DFT results

According to PBEsol on r2SCAN+rVV10 geometries, perovskite SrTiO3 with 2 Sc for Ti and 1 O vacancy in 8 formula units (lowest arrangement found, stress-free, space group P1, pseudocubic axes a ≤ b ≤ c) (remark: not checked against measurements) has a mean Born effective charge Z*aa of Sr of 2.48 e, an avg. Sr Born effective charge (BEC, bb component) of 2.53 e, an average Born effective charge of Sr along the c axis of 2.58 e, a mean Born effective charge Z*aa of Sc of 4.88 e, an avg. Sc Born effective charge (BEC, bb component) of 4.80 e and an average Born effective charge of Sc along the c axis of 5.19 e. At the HSE06 on r2SCAN geometries level, a hydroxyl's O at interstitial H (charge +1) in amorphous oxide with a metal composition of In:Ga:Zn = 2:1:1 (remark: such values missed their lab check; a learned potential made the glass; some sites aren't minima in HSE06; some sites include a lasting rearrangement of the glass) shows an average absolute ¹⁷O quadrupole coupling constant C_Q for 27 sites of 5.15 MHz, a smallest magnitude of C_Q = e²qQ/h for ¹⁷O among 27 sites of 2.94 MHz, an upper end of the range of ¹⁷O C_Q magnitudes across 27 sites of 6.90 MHz, a spread (1 s.d.) in the absolute value of the nuclear quadrupole coupling constant C_Q of ¹⁷O among 27 sites of 1.03 MHz, a mean magnitude of the ¹⁷O quadrupolar coupling constant C_Q over the 6 sites coordinated by 2 In and 1 Zn of 5.14 MHz and a size of the quadrupole coupling C_Q of ¹⁷O (mean over the 7 sites where it's bonded to 3 In) of 5.74 MHz. At the DFT-r2SCAN level, an O atom (bonded to 4 Zn; 3.55 Å from the defect) at interstitial H (charge -1; as H on metal; nearest metals Zn at 1.6 Å, In at 2.1 Å, Zn at 2.6 Å, Zn at 3.2 Å and Zn at 3.2 Å) in In-Zn-O in the amorphous phase (In:Zn at. ratio 1:5) (remark: such values missed their lab check; a learned potential made the glass; usually not the lowest form at this charge) shows a ¹⁷O quadrupolar coupling constant C_Q of -2.65 MHz and an asymmetry ηQ of the quadrupole coupling tensor of 0.46. According to DFT-HSE06, N-for-O substitution in the amorphous HfO2 layer of an Pt(111)-electrode stack (0.9 Å from the outermost atomic plane of the electrode at interface 1, coordinated by 2 Hf and 1 Pt, 9.9×10¹³ cm⁻²) (remark: one site in one model; the defect moves or rebonds away from this site; run without spin) has a number of electrons the electrode gains from the defect, from Bader analysis of -0.05 and a nitrogen Bader charge of -0.91 e. At the RPBE//rev-vdW-DF2 level, the reaction Al(CH3)2Cl2* → Al(CH3)Cl2* + CH3* on Al-terminated θ-CuAl2(001) shows an activation barrier relative to the adsorbed reactant of 0.62 eV. According to HSE06 on r2SCAN+rVV10 geometries, BaTiO3 perovskite with 1 Ti on Ba sites and 1 barium vacancy per 8 f.u. (lowest-energy configuration found, zero stress, space group Pm) (remark: not checked against measurements) has a computed bandgap energy of 3.25 eV. According to r2SCAN-D4/SMD//B3LYP-D4 with no outer waters, the aqueous conversion of [Hf(CH3O3S)(OH)3(H2O)2] (distorted octahedral, singlet, ligand bound by 1 sulfuryl O) to [Hf(CH3O3S)(OH)3(H2O)] (octahedral, singlet, ligand bound by 2 sulfuryl O) (balanced by liquid water; ligand, in any protonation state: methanesulfonate) (remark: not checked against measurements) has a standard Gibbs energy change (ΔG°, 25 °C) of 18.2 kJ/mol. At the HSE06 on r2SCAN geometries level, β-Ga2O3 (C2/m) with Ti on 4.17% of the Ga sites (1.6×10²¹ cm⁻³) (periodic array of neutral dopants, site beside 6 O, at the undoped r2SCAN lattice, site symmetry m, no spin-orbit coupling) (remark: not checked against measurements) shows a net magnetic moment per dopant of 1 μB, a site-projected magnetic moment of Ti of 0.88 μB and a magnetic moment on the neighbours of Ti of -0.03 μB.